According to LAK ΔSCF on r²SCAN geometries, a Zr atom (bonded to 4 O at 1.99 to 2.34 Å and 1 N at 2.11 Å; bonded to the added N; 2.3 Å into the orthorhombic Hf0.5Zr0.5O2 from the electrode's outer plane that the polarization points away from) at N on O's site (1.8 Å into the orthorhombic Hf0.5Zr0.5O2 from the electrode's outer plane that the polarization points away from) in a stack of o-phase Hf₀.₅Zr₀.₅O₂ with W(001) top and bottom electrodes (remark: atoms' shifts narrowly missed their lab check; one small model of the interface; a final state screened by an electron from the metal, up to 1 eV under the poorly screened one; the oxide's binding energies are probably too high) has a difference of the Zr 3d binding energy from that of gaseous ZrF4 (the solid's counted from the Fermi level, and the gas's from the vacuum level) of -9.69 eV.
According to PBEsol ΔSCF on r²SCAN geometries, a Zr atom (bonded to 5 O at 2.05 to 2.18 Å and 1 N at 2.72 Å; 2.4 Å from the defect's centre; 2.7 Å into the amorphous ZrO2 from the electrode's outer plane) at an O vacancy (1.9 Å into the amorphous ZrO2 from the electrode's outer plane) in a stack of amorphous ZrO₂ sandwiched between TiN(001) electrodes with 5.2 additional O atoms/nm² (remark: atoms' shifts narrowly missed their lab check; one small model of the interface; a lower structure may be missing; a final state screened by an electron from the metal, up to 1 eV under the poorly screened one; the oxide's binding energies are probably too high) has a difference of the Zr 3d binding energy from that of gaseous ZrF4 (the solid's counted from the Fermi level, and the gas's from the vacuum level) of -9.32 eV.